| compound | space group | case | functional | remark | result |
|---|---|---|---|---|---|
| MgPbO2 | P4mm | - | vdW-DF-cx | without LO-TO splitting | top zone-centre optical mode 535 1/cm |
| rock salt MgTe | - | - | DFT (r2SCAN) | - | Hill-averaged shear modulus GH 34.22 GPa; Young's modulus E in the Hill approximation 83.76 GPa; ν_VRH 0.224; isotropic aggregate VP 4.474 km/s; polycrystalline shear wave velocity 2.669 km/s; Debye temperature ΘD from the average sound velocity 295.9 K |
| AlBN2 | R3m, #160 | under biaxial strain of +2% in the (0001) plane, other dimensions fixed | DFT (PBEsol) | - | electron effective mass m* 0.42 m₀ |
| Mn4HgPb | P-6m2, #187 | +2.4% biaxial strain parallel to (10-10) | revTPSS | - | magnetic moment per atom 0.05 μ_B/atom |